First-principles data

When CH3OH(a) → CH2OH(a) + H(a) on the Ru(0001) surface with a preadsorbed fluorine density of 11.8 atoms/nm² (periodic surface cell of 1.02 square nanometres) is calculated with r2SCAN+rVV10//rev-vdW-DF2 (remark: the same calculation in rev-vdW-DF2 missed its lab check on clean surfaces' barriers; the barrier may be too high, as the path starts above the reactants' lowest state), the barrier height from the adsorbed reactant to the transition state is 1.65 eV and the E_TS(covered) − E_TS(clean), both relative to the gas phase is 0.41 eV.

We ran optB88-vdW//rev-vdW-DF2 on NO_ads → N_ads + O_ads on RuAl(110), Al/Ru-terminated (remark: the same calculation in rev-vdW-DF2 missed its lab check) and found that its barrier height from the adsorbed reactant to the transition state is 0.19 eV.

When the reaction Al(CH2CHCH2)Cl2* → Al(CH2CHCH2)Cl* + Cl* on Al-terminated Ni2Al3(10-11) is calculated with r2SCAN+rVV10//rev-vdW-DF2 (remark: the same calculation in rev-vdW-DF2 missed its lab check), the barrier height from the adsorbed reactant to the transition state is 0.09 eV and the transition-state energy relative to the gas-phase reactant is -2.81 eV.

When the reaction CCHCHCHCCHCHC* → CHCHCHC* + CCHCHC* on Rh(111) precovered with 6.0 O per nm² (1.01 nm² cell) is calculated with r2SCAN+rVV10//rev-vdW-DF2 (remark: the same calculation in rev-vdW-DF2 missed its lab check on clean surfaces' barriers; the layer rearranges into a higher form than its reference, and a lower one may exist; the slab's lower magnetic state isn't used), the barrier height from the adsorbed reactant to the transition state is 1.21 eV.

We ran optB88-vdW//rev-vdW-DF2 on the reaction SiBrI2* → SiBrI* + I* on Si-terminated HfSi(210) (axes b < c < a) (remark: the same calculation in rev-vdW-DF2 missed its lab check) and found that its barrier height from the adsorbed reactant to the transition state is 0.05 eV.

When the elementary step CH3CH* → CH3* + CH* over Si/Ti-terminated C54-TiSi2(131) with lattice axes ordered a < b < c is calculated with RPBE//rev-vdW-DF2, the barrier height from the adsorbed reactant to the transition state is 1.28 eV.

We ran rev-vdW-DF2 on the reaction Co(CO)3(NO)* → Co(CO)2(NO)* + CO* on Al/Co-terminated CoAl(110) precovered with 17.6 Co per nm² (0.91 nm² cell) (remark: this method missed its lab check on clean surfaces' barriers; it may split as it lands; only an estimate, as no saddle converged; further bonds break past the saddle) and found that its barrier height from the adsorbed reactant to the transition state is 0.29 eV.

When the reaction AlH3F* → AlH2F* + H* on Al-terminated D023-ZrAl3(110) is calculated with optB88-vdW//rev-vdW-DF2 (remark: the same calculation in rev-vdW-DF2 missed its lab check; the saddle is mainly another motion than the bond's breaking), the barrier height from the adsorbed reactant to the transition state is 0.09 eV.